Computed values

DFT-r2SCAN gives tetragonal Mn4IrCu3 (#99) a shear modulus of 68 GPa and a Young's modulus of 174 GPa.

DFT-r2SCAN predicts that rhombohedral Ti7V6N13 (#148) has a shear modulus of 192 GPa and a Young's modulus of 469 GPa.

DFT-r2SCAN gives orthorhombic Th2NiC (#63) a shear modulus of 44 GPa and a Young's modulus of 116 GPa.

r²SCAN+U gives FePO4 (Cmcm) a shear modulus of 73 GPa and a Young's modulus of 180 GPa.

r²SCAN+U predicts that orthorhombic MnFe3In3GaO12 (#63) has a shear modulus of 75 GPa and a Young's modulus of 198 GPa.

DFT-r2SCAN predicts that Zr4TaNbN6 (P-62m) has a shear modulus of 119 GPa and a Young's modulus of 306 GPa.

DFT-r2SCAN predicts that tetragonal MoCo (#123) has a shear modulus of 119 GPa and a Young's modulus of 304 GPa.

DFT-r2SCAN predicts that cubic FeCoP (#216) has a shear modulus of 84 GPa and a Young's modulus of 217 GPa.

DFT-r2SCAN predicts that rhombohedral CdIn4C4H10F12 (#160) has a shear modulus of 21 GPa and a Young's modulus of 57 GPa.

DFT-r2SCAN predicts that monoclinic Zn3TeO6 (#15) has a shear modulus of 55 GPa and a Young's modulus of 145 GPa.

DFT-r2SCAN predicts that orthorhombic LiMn2N3 (#36) has a shear modulus of 40 GPa and a Young's modulus of 106 GPa.

DFT-r2SCAN gives orthorhombic CoNiB (#69) a shear modulus of 124.8 GPa and a Young's modulus of 323 GPa.

r²SCAN+U+rVV10 gives Fe2O(SO4)2·8H2O (P-1) a shear modulus of 11 GPa and a Young's modulus of 29 GPa.

r²SCAN+U predicts that monoclinic Cu3O4 (#14) has a shear modulus of 49 GPa and a Young's modulus of 126 GPa.

r²SCAN+rVV10 gives orthorhombic Bi2Se3 (#58) a shear modulus of 15 GPa and a Young's modulus of 38 GPa. Measurements on Bi2Se3 (R-3m) find a Young's modulus of 58.6 GPa (film, polycrystalline, (00l)-textured, nanoindentation).

r²SCAN+U predicts that triclinic Mg6Mo2O9 (#2) has a shear modulus of 113 GPa and a Young's modulus of 275 GPa.

DFT-r2SCAN predicts that LiScO2 (R-3m) has a shear modulus of 71 GPa and a Young's modulus of 177 GPa.

DFT-r2SCAN predicts that orthorhombic LiAlH4 (#50) has a shear modulus of 13 GPa and a Young's modulus of 32 GPa.

DFT-r2SCAN gives cubic Nb6WBi (#200) a shear modulus of 79 GPa.

DFT-r2SCAN predicts that monoclinic Rh3Te8 (#10) has a shear modulus of 36 GPa and a Young's modulus of 90 GPa.

DFT-r2SCAN predicts that tetragonal MnSiN2 (#122) has a shear modulus of 100 GPa and a Young's modulus of 256 GPa.

r²SCAN+rVV10 gives CaAc2AgAs3 (R3m) a shear modulus of 30 GPa and a Young's modulus of 77 GPa.

DFT-r2SCAN predicts that triclinic Zn2MoTc2N6 (#1) has a shear modulus of 83 GPa and a Young's modulus of 222 GPa.

r²SCAN+rVV10 gives orthorhombic KBiRe2O6 (#31) a shear modulus of 76 GPa and a Young's modulus of 196 GPa.

r²SCAN+U predicts that rhombohedral Fe3MoO6 (#146) has a shear modulus of 83 GPa and a Young's modulus of 221 GPa.

r²SCAN+U predicts that VO2(B) (C2/m) has a shear modulus of 63 GPa and a Young's modulus of 169 GPa.

r²SCAN+rVV10 predicts that tetragonal LiGaO2 (#122) has a shear modulus of 48 GPa and a Young's modulus of 124 GPa.

DFT-r2SCAN gives cubic GaGe14As (#216) a shear modulus of 48 GPa and a Young's modulus of 117 GPa.

DFT-r2SCAN gives tetragonal LiTh3SbO5 (#129) a shear modulus of 73 GPa and a Young's modulus of 183 GPa.

DFT-r2SCAN predicts that cubic CaMg15Si8 (#216) has a shear modulus of 46 GPa and a Young's modulus of 109 GPa.

DFT-r2SCAN gives trigonal MgZnO2 (#156) a shear modulus of 46 GPa and a Young's modulus of 125 GPa.

DFT-r2SCAN gives WFe2 Laves phase a shear modulus of 120 GPa and a Young's modulus of 307 GPa.